Q: What does GGA-PBEsol give for the (001) surface plane of aurostibite (AuSb2) (t_film = 6.7 Å)?
A: The mean distance to the nearest neighbour is 2.708 Å, the distance between the film's outermost nuclei is 4.914 Å and the shortest distance between two atoms is 2.705 Å.

Q: What does DFT-LDA give for a nanosheet of NbBiSn2O6 (space group R3, No. 146) (1-layer)?
A: The computed smallest direct gap is 2.825 eV.